Computed values

crystal; case; functional; remark; result
amorphous SiO2 with 2.1 OSiMe3 and 2.1 OH per nm²; etch step (*O)3Si(OH) + HF(g) + HF(g) → (*O)3SiF + HF(g) + H2O(g) (HF replacing OH, with a second HF as the proton's relay), at the Si that starts bonded to O at 1.60, O at 1.61, O at 1.62 and O at 1.65 Å, whose 1.62 Å bond breaks, 1.45 nm² cell; transition-state theory on rev-vdW-DF2//r2SCAN+rVV10; "r2SCAN+rVV10 missed its lab check on barriers; one patch of a glass that a learned potential made; one site of one small amorphous model"; "log10 of the rate constant of crossing the barrier in s⁻¹ (from the adsorbed state, 25 °C) -4.5; log10 of the rate constant of crossing the barrier in s⁻¹ (from the adsorbed state, 250 °C) 2.8; log10 of the rate constant of crossing the barrier in s⁻¹ (from the adsorbed state, 600 °C) 6.7"
Ge(111) with one H bonded to every outermost Ge atom; "etch step (*Ge)GeI3 → *GeI + GeI2(g) (GeI2 leaving; once the site has reacted with 2 HI), cell area 1.25 nm²"; transition-state theory on HSE06-D3(BJ)//r2SCAN+rVV10 with a ωB97M-V cluster correction; "r2SCAN+rVV10 missed its lab check on barriers; the products lie above the transition state; the saddle may be that of another motion"; "log10 of the rate constant of crossing the barrier in s⁻¹ (25 °C) 2.2; log10 of the rate constant of crossing the barrier in s⁻¹ (250 °C) 6.8; log10 of the rate constant of crossing the barrier in s⁻¹ (600 °C) 9.2"
Si(100)-(2×1), with one H on each dimer atom; reaction Si-H* + Zr(MeCp)2Me(OMe) → Si-Zr(MeCp)2(OMe)* + CH4 (ligand exchange on a hydrogen-ended surface), 1.18 nm² cell; transition-state theory on r2SCAN+rVV10; "not checked against measurements; crowded by its periodic images"; "log10 of the rate constant of crossing the barrier in s⁻¹ (from the adsorbed state, 100 °C) -3.4; log10 of the rate constant of crossing the barrier in s⁻¹ (from the adsorbed state, 200 °C) 0.1; log10 of the rate constant of crossing the barrier in s⁻¹ (from the adsorbed state, 300 °C) 2.3; log10 of the rate constant of crossing the barrier in s⁻¹ (from the adsorbed state, 400 °C) 3.9"